DFT results

Compound; Space group; System; Method; Remark; Result
4H-SiC; P63mc; Mg on Si's site next to interstitial H, 4H polytype, charge 0, spin 1/2, on the quasi-cubic site of Si, about C1 symmetry, nucleus: C with 3 Si at 1.82 to 1.84 Å and 1 Mg at 2.06 Å, 3.5 Å from the atom with the most spin; HSE06; -; "A_iso(¹³C) 11.6 MHz; b(¹³C) (where A∥ = a + 2b) 12.4 MHz; local spin population from Voronoi analysis 0.118 electrons; N_s↑ − N_s↓ in the atom's PAW sphere 0.004 electrons; l = 1 component of the spin population in the atom's PAW sphere 0.068 electrons"
C; Fd-3m; Cu on C's site, charge -1, spin 1, about C2v symmetry, nucleus: C with 4 C at 1.53 to 1.55 Å, 3.93 Å from the atom with the most spin, mean of 2 alike; r2SCAN on HSE06 geometries; in a test radical the isotropic part was over 25% off the all-electron value; "A_iso(¹³C) 15.0 MHz; b(¹³C) (where A∥ = a + 2b) 2.01 MHz"